DFT results

## low-density amorphous structure of InGaZnO4 at 4.75 grams per cubic centimetre, O atom (bonded to 3 Ga; 2.10 Å from the defect) at an O vacancy (charge +2; the missing O was bonded to 2 In and 1 Ga; nearest metals Ga at 2.0 Å, In at 2.4 Å, Zn at 2.8 Å, Ga at 2.8 Å and In at 2.8 Å)
HSE06 on r2SCAN geometries results
remark: such values missed their lab check; a learned potential made the glass; includes a lasting rearrangement of the glass
¹⁷O NMR quadrupolar coupling parameter C_Q: 6.06 MHz